Computed values

Sc₃Ni₈Cu [R3m] | r²SCAN | N_3d(E_F) of Sc in states/(eV·Sc atom): 0.33 | N_3d(E_F) of Ni in states/(eV·Ni atom): 0.79 | N_3d(E_F) of Cu in states/(eV·Cu atom): 0.071
MoCrP [P-62m] | r²SCAN | N_4d(E_F) of Mo in states/(eV·Mo atom): 0.96 | N_3d(E_F) of Cr in states/(eV·Cr atom): 0.79 | N_3p(E_F) of P in states/(eV·P atom): 0.11
CaPd₂Sb [Pnma] | r²SCAN | N_3d(E_F) of Ca in states/(eV·Ca atom): 0.18 | N_4d(E_F) of Pd in states/(eV·Pd atom): 0.20 | N_5s(E_F) of Sb in states/(eV·Sb atom): 0.025 | N_5p(E_F) of Sb in states/(eV·Sb atom): 0.40
Ca₂Rh₄ZnSn₃ [P-4m2] | r²SCAN | N_3d(E_F) of Ca in states/(eV·Ca atom): 0.30 | N_4d(E_F) of Rh in states/(eV·Rh atom): 0.42 | N_3d(E_F) of Zn in states/(eV·Zn atom): 0.011 | N_5s(E_F) of Sn in states/(eV·Sn atom): 0.061 | N_5p(E_F) of Sn in states/(eV·Sn atom): 0.41
Mg₆AuSn₂ [Immm] | r²SCAN | N_5d(E_F) of Au in states/(eV·Au atom): 0.015 | N_5s(E_F) of Sn in states/(eV·Sn atom): 0.044 | N_5p(E_F) of Sn in states/(eV·Sn atom): 0.64
Ni₃Ru₂Ir₄ [C2/m] | r²SCAN | N_3d(E_F) of Ni in states/(eV·Ni atom): 1.09 | N_4d(E_F) of Ru in states/(eV·Ru atom): 1.07 | N_5d(E_F) of Ir in states/(eV·Ir atom): 0.91
Sr₂Mg₃Ir₂ [C2/m] | r²SCAN | N_4d(E_F) of Sr in states/(eV·Sr atom): 0.40 | N_5d(E_F) of Ir in states/(eV·Ir atom): 0.41
ScMg3Ag [C2/m] | r²SCAN | N_3d(E_F) of Sc in states/(eV·Sc atom): 1.60 | N_4d(E_F) of Ag in states/(eV·Ag atom): 0.047
La₂CoIr₃P₄ [P-4m2] | r²SCAN | N_5d(E_F) of La in states/(eV·La atom): 0.51 | N_4f(E_F) of La in states/(eV·La atom): 0.091 | N_3d(E_F) of Co in states/(eV·Co atom): 0.64 | N_5d(E_F) of Ir in states/(eV·Ir atom): 0.34 | N_3p(E_F) of P in states/(eV·P atom): 0.23
Pt₂GaBi [P2₁/m] | r²SCAN | N_5d(E_F) of Pt in states/(eV·Pt atom): 0.31 | N_4s(E_F) of Ga in states/(eV·Ga atom): 0.091 | N_4p(E_F) of Ga in states/(eV·Ga atom): 0.27 | N_6s(E_F) of Bi in states/(eV·Bi atom): 0.067 | N_6p(E_F) of Bi in states/(eV·Bi atom): 0.50
CsCaMn₂Br₈ [P-3] | r2SCAN+U+rVV10 | N_3d(E_F) of Ca in states/(eV·Ca atom): 0.065 | N_3d(E_F) of Mn in states/(eV·Mn atom): 0.68 | N_4p(E_F) of Br in states/(eV·Br atom): 0.98
La₄IrPS₂ [P2/m] | r2SCAN+rVV10 | N_5d(E_F) of La in states/(eV·La atom): 1.11 | N_4f(E_F) of La in states/(eV·La atom): 0.097 | N_5d(E_F) of Ir in states/(eV·Ir atom): 0.30 | N_3p(E_F) of P in states/(eV·P atom): 0.11 | N_3p(E_F) of S in states/(eV·S atom): 0.058